Q: What does TM give for Ti₆CSe₂ in C2/m, monoclinic?
A: The density of electronic states g(E) within roughly 0.2 eV on either side of the Fermi level is 0.682 states/eV per atom.

Task: estimate the DFT-r2SCAN result for Au₄InSb₃ in Cmmm, orthorhombic (-1.5% biaxial strain in the (010) plane).
Answer: density of electronic states g(E) within roughly 0.2 eV on either side of the Fermi level 0.445 states/eV per atom, strain energy Es 5.636 meV/atom and direction-averaged in-plane stress σip (positive for tension) -2.654 GPa